First-principles data

At the ωB97X-D3(BJ) level, gaseous TeI2⁺ (doublet, cation of: tellurium diiodide) shows a harmonic vibrational frequency of mode 1 of 3 (ascending order) of 72 1/cm, a harmonic vibrational frequency of mode 2 of 3 (ascending order) of 251 1/cm and a harmonic vibrational frequency of mode 3 of 3 (ascending order) of 258 1/cm. According to PBEsol at r2SCAN's lattice, the point defect C_O in corundum (Al₂O₃) (charge -1, C2 symmetry, local vibrational mode: the highest of 2) (remark: its lab check passed, but had no case like this) has a harmonic vibrational frequency of 969 1/cm. According to PBEsol at r2SCAN's lattice, interstitial C next to interstitial O in diamond cubic Si (Fd-3m) (charge +1, Cs symmetry, local vibrational mode: the highest of 4) has a harmonic mode frequency ω (64-site supercell, Brillouin zone sampled at one point) of 1058 1/cm. According to ωB97X-D3(BJ), gaseous AlFCl⁻ (singlet, anion of: chlorofluoroaluminium) has a harmonic vibrational frequency of mode 1 of 3 (ascending order) of 194 1/cm, a harmonic vibrational frequency of mode 2 of 3 (ascending order) of 338 1/cm and a harmonic vibrational frequency of mode 3 of 3 (ascending order) of 666 1/cm. At the ωB97X-D3(BJ) level, gaseous AlF2I⁻ (doublet, anion of: difluoroiodoaluminium) shows a harmonic vibrational frequency of mode 1 of 6 (ascending order) of 126 1/cm, a harmonic vibrational frequency of mode 2 of 6 (ascending order) of 148 1/cm, a harmonic vibrational frequency of mode 3 of 6 (ascending order) of 259 1/cm, a harmonic vibrational frequency of mode 4 of 6 (ascending order) of 311 1/cm, a harmonic vibrational frequency of mode 5 of 6 (ascending order) of 683 1/cm and a harmonic vibrational frequency of mode 6 of 6 (ascending order) of 762 1/cm. According to rev-vdW-DF2, the band of the antisymmetric N-H stretch of weakly hydrogen-bonded NH2 bonded to Al (6 modes per cell) on NH₂/H-terminated AlN(10-10) (one NH₂ on each surface Al, one H on each surface N) (supercell cross-section 0.9 nm²) has a harmonic freq. (intensity-weighted avg.) of 3445 1/cm. According to HSE06 at r2SCAN's lattice, the Hᵢ–C_O center in m-HfO₂ (charge +1, at a 3-fold site of O, C1 symmetry, local vibrational mode: the 2nd highest of 3, a bend or wag of H across its bond to C) has a harmonic vibrational frequency of 1380 1/cm. According to PBEsol, the band of the Si-H stretch of SiH bonded to two C and Si (one mode per cell) at the reacting site after the step CH3(g) + H* → CH4(g) (at a surface Si atom) on H-covered 3C-SiC(001)-2×1 (1.5 nm² cell) (remark: the product may have lower forms) has a harmonic frequency of 2100 1/cm. According to RPBE at r2SCAN's lattice, the Oᵢ–Zr_In center in bixbyite In₂O₃ (Ia-3, cubic) (charge +1, C1 symmetry, local vibrational mode: the highest of 2, mainly a stretch of O-O) (remark: its lab check passed, but had no case like this) has a harmonic vibrational frequency of 886 1/cm. According to r2SCAN+rVV10, the band of the rock of CH3 bonded to C (mixed with the rock of CH3 bonded to N; the 2nd highest in wavenumber of 4 such; 4 modes per cell) at the reacting site after the step O-H* + Hf(NEtMe)4 → O-Hf(NEtMe)3* + HNEtMe on amorphous SiO₂ slab bearing 4.1 OH per square nanometer of surface (supercell cross-section 1.5 nm²) (remark: such values missed their lab check in r2SCAN+rVV10; one small patch, and a learned potential made the glass; the product may have lower forms) has a harmonic freq. (intensity-weighted avg.) of 1082 1/cm and a harmonic frequency ω of the deuterated analog (D for H) of 882 1/cm. According to r2SCAN+rVV10, the band of the symmetric N-H stretch of hydrogen-bonded NH2 bonded to Si (one mode per cell) at the reacting site before the step N-MoF5* + N2H4 → N-MoF4(NHNH2)* + HF (earlier: MoF6 binds at N-H and loses F as HF; one surface proton had also moved) on β-Si₃N₄(0001) with 6.0 NH₂/nm² and 6.0 NH/nm² (supercell cross-section 1.5 nm²) (remark: such values missed their lab check in r2SCAN+rVV10) has a harmonic frequency of 3486 1/cm and a harmonic frequency ω of the deuterated analog (D for H) of 2521 1/cm. According to rev-vdW-DF2, the band of the torsion of SH bonded to Zn (mixed with the torsion of SH2 bonded to Zn; the lower in wavenumber of 2 such; one mode per cell) on zincblende ZnS(110) surface with one H₂S adsorbed per surface Zn atom and 1/3 of the molecules dissociated to SH + H (supercell cross-section 1.2 nm²) has a harmonic frequency of 427 1/cm. According to r2SCAN, the Hᵢ–V_O center in N2 O1 Si2 (Cmc2₁, orthorhombic) (charge +1, Cs symmetry, local vibrational mode: the 2nd highest of 2, a bend or wag of H across its bonds to Si and Si, in a phonon gap) (remark: its lab check passed, but had no case like this; the H fills the vacancy) has a harmonic vibrational frequency of 854 1/cm. At the PBEsol at r2SCAN's lattice level, Cl on O's site next to interstitial H in monoclinic ZrO2 (P21/c) (charge 0, at a 3-fold site of O, C1 symmetry, local vibrational mode: the highest of 3) shows a harmonic mode frequency ω (72-site supercell, Brillouin zone sampled at one point) of 1458 1/cm. At the r2SCAN+rVV10 level, the band of the rock of CH3 bonded to N (the 3rd highest in wavenumber of 3 such; 6 modes per cell) at the reacting site after the step O-H* + Hf(NMe2)4 → O-Hf(NMe2)3* + HNMe2 on Ge(100)-(2×1), with one OH and one H on each dimer, and every OH on the same side of the row (1.3 nm² cell) (remark: the product may have lower forms) shows a harmonic freq. (intensity-weighted avg.) of 1081 1/cm and a harmonic frequency ω of the deuterated analog (D for H) of 836 1/cm. At the r2SCAN+rVV10 level, a gain peak (mostly the antisymmetric stretch of H bonded to two Ga) in the infrared difference spectrum (after less before, reacting groups only, field normal to the surface, 20 cm-1 line width) of the step H2(g) → H* + H* (at an adatom and the nearest rest atom (bare Ga and bare Ga)) on clean GaN(0001)-2×2 with Ga adatoms (supercell cross-section 1.0 nm²) (remark: the product may have lower forms) shows a harmonic frequency of 1351 1/cm.